amorphous HfO2 with 6.7 F per nm², reaction Hf(CH3)* + F* + CH4(g) → Hf(CH3)2* + HF(g) at a top Hf atom (originally bonded to 5 F and 1 O), 1.19 nm² cell
functional: RPBE//r2SCAN+rVV10
remark: not checked against measurements; a state may be metastable; one patch of a glass that a learned potential made; the surface is metastable, as it has a lower form
ligand uptake energy (negative = exothermic): 2.77 eV

α-AlF3(11-20), reaction Al* + F* + Hhfac(g) → Al(hfac)* + HF(g) at a top Al atom (originally bonded to 5 F), 1.39 nm² cell
functional: HSE06-D3(BJ)//r2SCAN+rVV10
remark: not checked against measurements
ligand uptake energy (negative = exothermic): -1.12 eV

clean α-Al2O3(0001), reaction Al(OiPr)* + iPrOH(g) → Al(OiPr)2* + H* (on O) at a top Al atom (originally bonded to 3 O), 1.37 nm² slab cell
functional: rev-vdW-DF2//r2SCAN+rVV10
remark: not checked against measurements
ligand uptake energy (negative = exothermic): -2.55 eV